Calculated properties

Calculations on a substitutional Ni impurity at the Al site (Ni_{Al}) in AlN (charge -2, spin 1/2, about Cs symmetry, nucleus: Ni with 4 N at 2.06 to 2.18 Å, part of the defect and with the most spin) with PBEsol on HSE06 geometries (remark: not checked against measurements) yield a quadrupole coupling eQVzz/h of ⁶¹Ni of 75.4 MHz.